Calculated properties

r2SCAN+rVV10 gives MgGe2Te3 [P-3m1] an energy of formation of -0.32 eV per atom.
r²SCAN predicts that In31 N1 O31 Tc1 [Cm, No. 8] has an energy of formation of -1.46 eV per atom.
r2SCAN+rVV10 gives B16 Bi7 Hf12 Rb1 [P3m1, No. 156] an energy of formation of -0.77 eV per atom.
r²SCAN gives B2 Ge1 Ir1 Os4 Ta2 [P4/mbm, No. 127] an energy of formation of -0.41 eV per atom.
r²SCAN predicts that Ge1 V1 W4 [I4/mmm, No. 139] has an energy of formation of -0.05 eV per atom.
r²SCAN gives Ge4 H3 La3 Mg2 Sc2 Sr1 [P4/nmm, No. 129] an energy of formation of -0.78 eV per atom.
HSE06 predicts that SrB5C2N2H3 [Cm] has an energy of formation of -0.62 eV per atom.
r2SCAN+D4 gives niobium ditelluride [Cc, No. 9] an energy of formation of -0.54 eV per atom.